Simulation summary

cubic LuPd4In (F-43m) (cell parameters taken from LuCu4In) was studied in AM05, where its D(E) averaged from about 0.2 eV below to about 0.2 eV above E_F equals 0.495 states/eV per atom.